| Formula | Space group | Case | Theory | Result |
|---|---|---|---|---|
| Sn<sub>4</sub>Pt<sub>2</sub>Pd | #8 | - | MACE-MPA-0 (machine-learned potential) | formation enthalpy -0.49 eV per atom |
| VNa<sub>3</sub>O<sub>4</sub> | #215 | - | GGA-PBEsol | cell volume per atom 14.8 A^3/atom |
| NaCl-type BaTe | - | under biaxial strain of -1.5% in the (001) plane | LDA | strain energy E<sub>s</sub> 6.239 meV/atom; half-trace of the in-plane stress tensor (compression negative) -1.728 GPa |
| Zr2C | R-3m | - | GGA-PBEsol | in-plane ρ<sub>0</sub> × λ (⊥ c) 12.93 10⁻¹⁶ Ω m²; c-axis resistivity–mean free path product 22.04 10⁻¹⁶ Ω m² |